First-principles data

At the r2SCAN+rVV10//rev-vdW-DF2 level, surface-bound RuH<sub>2</sub>(PF<sub>3</sub>)<sub>4</sub> on aluminum-terminated RuAl(100) (remark: the same calculation in rev-vdW-DF2 missed its lab check on binding energies; some starts fell apart, so it may be short-lived) shows an adsorption Gibbs free energy ΔG<sub>ads</sub>(T, p) at T = 200 °C and p = 10 Pa, harmonic approximation of 0.68 eV, an adsorption Gibbs free energy ΔG<sub>ads</sub>(T, p) at T = 300 °C and p = 10 Pa, harmonic approximation of 0.96 eV and an adsorption Gibbs free energy ΔG<sub>ads</sub>(T, p) at T = 400 °C and p = 10 Pa, harmonic approximation of 1.24 eV.
According to optB88-vdW//rev-vdW-DF2, Ti(N(CH3)2)3Cp adsorbed on N/Ti-terminated TiN(100) (remark: the same calculation in rev-vdW-DF2 missed its lab check on binding energies) has an adsorption Gibbs free energy ΔG<sub>ads</sub>(T, p) at T = 200 °C and p = 10 Pa, harmonic approximation of 0.38 eV, an adsorption Gibbs free energy ΔG<sub>ads</sub>(T, p) at T = 300 °C and p = 10 Pa, harmonic approximation of 0.69 eV and an adsorption Gibbs free energy ΔG<sub>ads</sub>(T, p) at T = 400 °C and p = 10 Pa, harmonic approximation of 1.00 eV.
According to RPBE//rev-vdW-DF2, adsorbed BH<sub>2</sub>OC(CF<sub>3</sub>)(CHC(CF<sub>3</sub>)(O)) on Rh(211) (remark: the same calculation in rev-vdW-DF2 missed its lab check on binding energies) has an adsorption Gibbs free energy ΔG<sub>ads</sub>(T, p) at T = 200 °C and p = 10 Pa, harmonic approximation of 0.70 eV, an adsorption Gibbs free energy ΔG<sub>ads</sub>(T, p) at T = 300 °C and p = 10 Pa, harmonic approximation of 1.00 eV and an adsorption Gibbs free energy ΔG<sub>ads</sub>(T, p) at T = 400 °C and p = 10 Pa, harmonic approximation of 1.29 eV.
At the rev-vdW-DF2 level, Ru(dmbd)(CO)3 adsorbed on Ru(10-15) (dmbd: 2,3-dimethylbutadiene) (remark: this method missed its lab check on binding energies) shows an adsorption Gibbs free energy ΔG<sub>ads</sub>(T, p) at T = 200 °C and p = 10 Pa, harmonic approximation of -2.49 eV, an adsorption Gibbs free energy ΔG<sub>ads</sub>(T, p) at T = 300 °C and p = 10 Pa, harmonic approximation of -2.14 eV and an adsorption Gibbs free energy ΔG<sub>ads</sub>(T, p) at T = 400 °C and p = 10 Pa, harmonic approximation of -1.79 eV.
At the optB88-vdW//rev-vdW-DF2 level, CH<sub>3</sub>CH<sub>2</sub>CH<sub>3</sub> on Ni-terminated δ-Ni<sub>2</sub>Si(100), axes b < a < c (remark: the same calculation in rev-vdW-DF2 missed its lab check on binding energies) shows an adsorption Gibbs free energy ΔG<sub>ads</sub>(T, p) at T = 200 °C and p = 10 Pa, harmonic approximation of 0.56 eV, an adsorption Gibbs free energy ΔG<sub>ads</sub>(T, p) at T = 300 °C and p = 10 Pa, harmonic approximation of 0.79 eV and an adsorption Gibbs free energy ΔG<sub>ads</sub>(T, p) at T = 400 °C and p = 10 Pa, harmonic approximation of 1.02 eV.
According to r2SCAN+rVV10//rev-vdW-DF2, Si<sub>2</sub>Cl<sub>6</sub>/TiSi(210) (Si termination, lattice parameters b < c < a) (remark: the same calculation in rev-vdW-DF2 missed its lab check on binding energies) has an adsorption Gibbs free energy ΔG<sub>ads</sub>(T, p) at T = 200 °C and p = 10 Pa, harmonic approximation of 0.36 eV, an adsorption Gibbs free energy ΔG<sub>ads</sub>(T, p) at T = 300 °C and p = 10 Pa, harmonic approximation of 0.62 eV and an adsorption Gibbs free energy ΔG<sub>ads</sub>(T, p) at T = 400 °C and p = 10 Pa, harmonic approximation of 0.89 eV.
At the optB88-vdW//rev-vdW-DF2 level, Al(CH<sub>2</sub>CHCH<sub>2</sub>)Cl<sub>2</sub>(ads) on CoAl(110) with Al/Co termination (remark: the same calculation in rev-vdW-DF2 missed its lab check on binding energies; some starts fell apart, so it may be short-lived) shows an adsorption Gibbs free energy ΔG<sub>ads</sub>(T, p) at T = 200 °C and p = 10 Pa, harmonic approximation of -1.36 eV, an adsorption Gibbs free energy ΔG<sub>ads</sub>(T, p) at T = 300 °C and p = 10 Pa, harmonic approximation of -1.06 eV and an adsorption Gibbs free energy ΔG<sub>ads</sub>(T, p) at T = 400 °C and p = 10 Pa, harmonic approximation of -0.76 eV.
According to rev-vdW-DF2, Al(CH<sub>3</sub>)Cl<sub>2</sub> adsorbed on the Al-terminated θ-CuAl<sub>2</sub>(001) surface (remark: this method missed its lab check on binding energies) has an adsorption Gibbs free energy ΔG<sub>ads</sub>(T, p) at T = 200 °C and p = 10 Pa, harmonic approximation of -0.33 eV, an adsorption Gibbs free energy ΔG<sub>ads</sub>(T, p) at T = 300 °C and p = 10 Pa, harmonic approximation of -0.07 eV and an adsorption Gibbs free energy ΔG<sub>ads</sub>(T, p) at T = 400 °C and p = 10 Pa, harmonic approximation of 0.18 eV.
At the r2SCAN+rVV10//rev-vdW-DF2 level, CH4 adsorbed on Si-terminated ZrSi2(021) (axes c < a < b) (remark: the same calculation in rev-vdW-DF2 missed its lab check on binding energies) shows an adsorption Gibbs free energy ΔG<sub>ads</sub>(T, p) at T = 200 °C and p = 10 Pa, harmonic approximation of 0.66 eV, an adsorption Gibbs free energy ΔG<sub>ads</sub>(T, p) at T = 300 °C and p = 10 Pa, harmonic approximation of 0.80 eV and an adsorption Gibbs free energy ΔG<sub>ads</sub>(T, p) at T = 400 °C and p = 10 Pa, harmonic approximation of 0.95 eV.
At the RPBE//rev-vdW-DF2 level, HCOOH adsorbed on W(110) (remark: the same calculation in rev-vdW-DF2 missed its lab check on binding energies) shows an adsorption Gibbs free energy ΔG<sub>ads</sub>(T, p) at T = 200 °C and p = 10 Pa, harmonic approximation of 0.56 eV, an adsorption Gibbs free energy ΔG<sub>ads</sub>(T, p) at T = 300 °C and p = 10 Pa, harmonic approximation of 0.84 eV and an adsorption Gibbs free energy ΔG<sub>ads</sub>(T, p) at T = 400 °C and p = 10 Pa, harmonic approximation of 1.11 eV.
According to rev-vdW-DF2, N2 adsorbed on N-terminated ε-TaN(10-11) (remark: this method missed its lab check on binding energies) has an adsorption Gibbs free energy ΔG<sub>ads</sub>(T, p) at T = 200 °C and p = 10 Pa, harmonic approximation of -0.59 eV, an adsorption Gibbs free energy ΔG<sub>ads</sub>(T, p) at T = 300 °C and p = 10 Pa, harmonic approximation of -0.34 eV and an adsorption Gibbs free energy ΔG<sub>ads</sub>(T, p) at T = 400 °C and p = 10 Pa, harmonic approximation of -0.09 eV.
According to optB88-vdW//rev-vdW-DF2, SiF<sub>4</sub>* on Mo(321) (remark: the same calculation in rev-vdW-DF2 missed its lab check on binding energies) has an adsorption Gibbs free energy ΔG<sub>ads</sub>(T, p) at T = 200 °C and p = 10 Pa, harmonic approximation of 0.72 eV, an adsorption Gibbs free energy ΔG<sub>ads</sub>(T, p) at T = 300 °C and p = 10 Pa, harmonic approximation of 0.92 eV and an adsorption Gibbs free energy ΔG<sub>ads</sub>(T, p) at T = 400 °C and p = 10 Pa, harmonic approximation of 1.13 eV.
At the RPBE//rev-vdW-DF2 level, surface-bound MoO<sub>2</sub>I<sub>2</sub> on silicon-terminated Mo<sub>5</sub>Si<sub>3</sub>(110) (remark: the same calculation in rev-vdW-DF2 missed its lab check on binding energies) shows an adsorption Gibbs free energy ΔG<sub>ads</sub>(T, p) at T = 200 °C and p = 10 Pa, harmonic approximation of -0.03 eV, an adsorption Gibbs free energy ΔG<sub>ads</sub>(T, p) at T = 300 °C and p = 10 Pa, harmonic approximation of 0.27 eV and an adsorption Gibbs free energy ΔG<sub>ads</sub>(T, p) at T = 400 °C and p = 10 Pa, harmonic approximation of 0.56 eV.
According to rev-vdW-DF2, CH<sub>2</sub>NH(ads) on NiAl(110) with Al/Ni termination (remark: this method missed its lab check on binding energies) has an adsorption Gibbs free energy ΔG<sub>ads</sub>(T, p) at T = 200 °C and p = 10 Pa, harmonic approximation of 0.17 eV, an adsorption Gibbs free energy ΔG<sub>ads</sub>(T, p) at T = 300 °C and p = 10 Pa, harmonic approximation of 0.44 eV and an adsorption Gibbs free energy ΔG<sub>ads</sub>(T, p) at T = 400 °C and p = 10 Pa, harmonic approximation of 0.71 eV.
At the r2SCAN+rVV10//rev-vdW-DF2 level, SiF<sub>3</sub>I on the Si-terminated (111) surface of C54-phase TiSi<sub>2</sub> (remark: the same calculation in rev-vdW-DF2 missed its lab check on binding energies) shows an adsorption Gibbs free energy ΔG<sub>ads</sub>(T, p) at T = 200 °C and p = 10 Pa, harmonic approximation of 0.88 eV, an adsorption Gibbs free energy ΔG<sub>ads</sub>(T, p) at T = 300 °C and p = 10 Pa, harmonic approximation of 1.12 eV and an adsorption Gibbs free energy ΔG<sub>ads</sub>(T, p) at T = 400 °C and p = 10 Pa, harmonic approximation of 1.36 eV.
At the r2SCAN+rVV10//rev-vdW-DF2 level, CH<sub>3</sub>CH<sub>2</sub>CHCH<sub>2</sub>* on Ir(111) (remark: the same calculation in rev-vdW-DF2 missed its lab check on binding energies) shows an adsorption Gibbs free energy ΔG<sub>ads</sub>(T, p) at T = 200 °C and p = 10 Pa, harmonic approximation of -0.33 eV, an adsorption Gibbs free energy ΔG<sub>ads</sub>(T, p) at T = 300 °C and p = 10 Pa, harmonic approximation of -0.05 eV and an adsorption Gibbs free energy ΔG<sub>ads</sub>(T, p) at T = 400 °C and p = 10 Pa, harmonic approximation of 0.22 eV.
At the rev-vdW-DF2 level, CH2CHCCH adsorbed on Al/Ir-terminated IrAl(110) (remark: this method missed its lab check on binding energies) shows an adsorption Gibbs free energy ΔG<sub>ads</sub>(T, p) at T = 200 °C and p = 10 Pa, harmonic approximation of -1.44 eV, an adsorption Gibbs free energy ΔG<sub>ads</sub>(T, p) at T = 300 °C and p = 10 Pa, harmonic approximation of -1.13 eV and an adsorption Gibbs free energy ΔG<sub>ads</sub>(T, p) at T = 400 °C and p = 10 Pa, harmonic approximation of -0.82 eV.
According to RPBE//rev-vdW-DF2, atomic Cl adsorbed on Al/Rh-terminated RhAl(110) (remark: the same calculation in rev-vdW-DF2 missed its lab check on binding energies) has an adsorption Gibbs free energy ΔG<sub>ads</sub>(T, p) at T = 200 °C and p = 10 Pa, harmonic approximation of -2.01 eV, an adsorption Gibbs free energy ΔG<sub>ads</sub>(T, p) at T = 300 °C and p = 10 Pa, harmonic approximation of -1.81 eV and an adsorption Gibbs free energy ΔG<sub>ads</sub>(T, p) at T = 400 °C and p = 10 Pa, harmonic approximation of -1.61 eV.
According to RPBE//rev-vdW-DF2, MoF<sub>4</sub> on tetragonal MoSi<sub>2</sub>(112) with Si termination (remark: the same calculation in rev-vdW-DF2 missed its lab check on binding energies; some starts fell apart, so it may be short-lived) has an adsorption Gibbs free energy ΔG<sub>ads</sub>(T, p) at T = 200 °C and p = 10 Pa, harmonic approximation of -0.44 eV, an adsorption Gibbs free energy ΔG<sub>ads</sub>(T, p) at T = 300 °C and p = 10 Pa, harmonic approximation of -0.15 eV and an adsorption Gibbs free energy ΔG<sub>ads</sub>(T, p) at T = 400 °C and p = 10 Pa, harmonic approximation of 0.14 eV.
According to optB88-vdW//rev-vdW-DF2, CH<sub>2</sub>CHOH* on Ni(111) (remark: the same calculation in rev-vdW-DF2 missed its lab check on binding energies) has an adsorption Gibbs free energy ΔG<sub>ads</sub>(T, p) at T = 200 °C and p = 10 Pa, harmonic approximation of 0.25 eV, an adsorption Gibbs free energy ΔG<sub>ads</sub>(T, p) at T = 300 °C and p = 10 Pa, harmonic approximation of 0.51 eV and an adsorption Gibbs free energy ΔG<sub>ads</sub>(T, p) at T = 400 °C and p = 10 Pa, harmonic approximation of 0.77 eV.
At the RPBE//rev-vdW-DF2 level, surface-bound C<sub>2</sub>H<sub>2</sub> on silicon-terminated TaSi<sub>2</sub>(10-12) (remark: the same calculation in rev-vdW-DF2 missed its lab check on binding energies) shows an adsorption Gibbs free energy ΔG<sub>ads</sub>(T, p) at T = 200 °C and p = 10 Pa, harmonic approximation of -0.68 eV, an adsorption Gibbs free energy ΔG<sub>ads</sub>(T, p) at T = 300 °C and p = 10 Pa, harmonic approximation of -0.42 eV and an adsorption Gibbs free energy ΔG<sub>ads</sub>(T, p) at T = 400 °C and p = 10 Pa, harmonic approximation of -0.16 eV.
According to optB88-vdW//rev-vdW-DF2, CH2CHCHCCH2 adsorbed on Si-terminated PtSi(011) (axes b < a < c) (remark: the same calculation in rev-vdW-DF2 missed its lab check on binding energies) has an adsorption Gibbs free energy ΔG<sub>ads</sub>(T, p) at T = 200 °C and p = 10 Pa, harmonic approximation of -1.46 eV, an adsorption Gibbs free energy ΔG<sub>ads</sub>(T, p) at T = 300 °C and p = 10 Pa, harmonic approximation of -1.17 eV and an adsorption Gibbs free energy ΔG<sub>ads</sub>(T, p) at T = 400 °C and p = 10 Pa, harmonic approximation of -0.88 eV.
At the rev-vdW-DF2 level, Ti(N(CH3)2)2Cl2 adsorbed on Al-terminated Al3Ti(110) (remark: this method missed its lab check on binding energies) shows an adsorption Gibbs free energy ΔG<sub>ads</sub>(T, p) at T = 200 °C and p = 10 Pa, harmonic approximation of -0.40 eV, an adsorption Gibbs free energy ΔG<sub>ads</sub>(T, p) at T = 300 °C and p = 10 Pa, harmonic approximation of -0.05 eV and an adsorption Gibbs free energy ΔG<sub>ads</sub>(T, p) at T = 400 °C and p = 10 Pa, harmonic approximation of 0.31 eV.
At the rev-vdW-DF2 level, NH<sub>3</sub> adsorbed on Ru/Si-terminated CsCl-type RuSi(110) (remark: this method missed its lab check on binding energies) shows an adsorption Gibbs free energy ΔG<sub>ads</sub>(T, p) at T = 200 °C and p = 10 Pa, harmonic approximation of 0.14 eV, an adsorption Gibbs free energy ΔG<sub>ads</sub>(T, p) at T = 300 °C and p = 10 Pa, harmonic approximation of 0.36 eV and an adsorption Gibbs free energy ΔG<sub>ads</sub>(T, p) at T = 400 °C and p = 10 Pa, harmonic approximation of 0.57 eV.